Calculated properties

At the r2SCAN+rVV10 level, the reaction [C6H4FN]H* + Hf(NMe2)4 → [C6H4FN]Hf(NMe2)3* + HNMe2 (Hf(NMe2)4 = tetrakis(dimethylamido)hafnium) at a full inhibitor layer of FC6H4NH2 (bound by FC6H4NH2 + OH* → C6H5NF* + H2O; 3.3 per nm²), less one molecule per cell, on amorphous HfO2 film surface with an areal OH density of 6.7/nm² (in-plane cell area 1.19 nm²) (remark: not checked against measurements; one patch of a glass that a learned potential made; other bonds change too) shows an adsorbed-product state energy with respect to the isolated reactants of -1.33 eV and an energy of the separated products relative to the separated reactants of -0.93 eV.